Simulation summary

r2SCAN predicts that ZrNi in Pmma has an ε$_{1}$ at 633 nm of 2.9 and an Im(ε) at 633 nm of 21.